First-principles data

Within rev-vdW-DF2, a neutral Te vacancy (next to 3 Ga and 3 Ge) in Ge2SbGaTe5 in P3m1 (36-atom cell, from the pure elements) is found to have a ΔE$_f$ of 1.24 eV. Within HSE06@PBE, the (010) face of ZrO$_2$ in Pca2$_1$, No. 29 (5.1 Å thin film) is found to have an E$_{vac}$ − E$_{CBM}$ of 3.37 eV. When ZrO2 (phase not stated) is measured, the electron affinity is 2.07 eV. Within DFT (LDA), the (100) face of Al$_6$Cu in C2/m, No. 12 (16.8 Å thin film) (remark: doubtful: it includes the strain energy of another functional's geometry) is found to have a surface energy of 1.10 J m⁻². An isolated sheet of SnVS$_4$ in P2/m, No. 10 (2-layer-thick film) was studied in PBE+D3(BJ), where its average nearest-neighbor distance ⟨d$_{NN}$⟩ equals 2.397 Å, its distance between the outermost atomic planes equals 8.430 Å and its avg. interlayer spacing equals 5.513 Å. Within DFT-PBEsol, neutral indium on the gallium site (InGa) in Al$_3$Ga$_2$In$_2$P$_7$ in I$\bar{4}$m2, No. 119 (28 atoms per supercell) is found to have a mean radial displacement of the defect's first coordination shell (positive outward) of 0.132 Å and a maximum host-atom displacement Δr$_{max}$ of 0.141 Å. Sc substituting for Zr in HfZrO4 in Pmn21 (1 in 4) was studied in r2SCANh, where its calculated maximum gap around the Fermi energy equals 4.788 eV and its calculated E$_{LUMO}$ − E$_{HOMO}$ equals 0.000 eV. Within DFT-r2SCAN, a neutral hafnium-site vacancy (VHf) in Ti$_3$HfO$_8$ in P$\bar{4}$m2, No. 115 (48 atoms per supercell) is found to have a total magnetization of the cell of 4 μ_B and a largest atomic spin magnetic moment of 0.711 μ_B. Within MEAM (force field), MnCo3 in Pm-3m is found to have an average volume per atom of 11.2 Å^3/atom.